DFT results

NbRu(110) on WSe2(0001)
functional: r2SCAN+rVV10
smallest cross-interface atomic separation: 2.60 Å
interface dipole potential step ΔV: 0.0778 eV

Tb(0001) on rhombohedral InSe(0001)
functional: r2SCAN+rVV10
smallest cross-interface atomic separation: 2.69 Å
interface dipole potential step ΔV: -1.76 eV

Fm-3m Al(111) on R-3m RbTbS2(10-14)
functional: r2SCAN+rVV10
smallest cross-interface atomic separation: 2.36 Å
interface dipole potential step ΔV: 1.24 eV

Li(110) on ZrTe(10-11), coincidence cell 3
functional: r2SCAN+rVV10
smallest cross-interface atomic separation: 2.67 Å
ΔΦ (film relative to the substrate): -0.0134 eV

WB(001) on InGaZnO4(11-20)
functional: r2SCAN+rVV10
smallest cross-interface atomic separation: 1.37 Å
interface dipole potential step ΔV: 0.0664 eV

MnIr(101) on La2Si2O7(001)
functional: r2SCAN+rVV10
smallest cross-interface atomic separation: 1.97 Å
interface dipole potential step ΔV: 1.48 eV

Ag(110) on CuInTe2(110), coincidence cell 2
functional: r2SCAN+rVV10
smallest cross-interface atomic separation: 2.60 Å
interface dipole potential step ΔV: -0.361 eV

ZrSi2(010) on Cu2ZnGeS4(001)
functional: r2SCAN+rVV10
smallest cross-interface atomic separation: 2.30 Å
interface dipole potential step ΔV: -0.134 eV

WB2(10-12) on Ba2SnO4(001)
functional: r2SCAN+rVV10
smallest cross-interface atomic separation: 1.44 Å
interface dipole potential step ΔV: 3.16 eV

CuSe2(010) on TiS2(0001)
functional: r2SCAN+rVV10
smallest cross-interface atomic separation: 3.19 Å
interface dipole potential step ΔV: -0.800 eV

P6222 CrSi2(10-10) on Fd-3m Si(110)
functional: r2SCAN+rVV10
smallest cross-interface atomic separation: 2.32 Å

HoTl(110) on As2Se3(010)
functional: r2SCAN+rVV10
smallest cross-interface atomic separation: 2.65 Å
interface dipole potential step ΔV: -0.999 eV

PtSn(10-11) on NiO(100)
functional: r2SCAN+rVV10
smallest cross-interface atomic separation: 2.15 Å
interface dipole potential step ΔV: 0.607 eV

Ru(0001) on BaWO4(101)
functional: r2SCAN+rVV10
smallest cross-interface atomic separation: 2.28 Å
interface dipole potential step ΔV: 3.07 eV

LaRh(010) on CaMg2Bi2(0001)
functional: r2SCAN+rVV10
smallest cross-interface atomic separation: 2.75 Å
interface dipole potential step ΔV: -0.530 eV

CoSi2(110) on TiPtGe(110)
functional: r2SCAN+rVV10
smallest cross-interface atomic separation: 2.35 Å
interface dipole potential step ΔV: 0.945 eV